Simulation summary

At the optB88-vdW level, tetragonal Rh5Fe (P4/mmm) (at 10 GPa) (remark: not the ground state) shows a magnetization M of 0.37 Bohr magnetons per atom.
At the DFT-r2SCAN level, monoclinic MgCd2Zn2O5 (Cc) (remark: doubtful) shows a hole effective mass m_h* harmonically averaged over directions of 0.557 m_0.
At the vdW-DF2 level, Sb2SSeTe (C2/m) (-2% biaxial strain in the (100) plane) shows an average volume per atom of 31.7 Å³ per atom.
At the GFN1-xTB (tight binding) level, hexagonal Pb5Se4Te (P-6m2) shows a min. optical phonon freq. at Γ (imag. as negative) of -38.59 cm-1.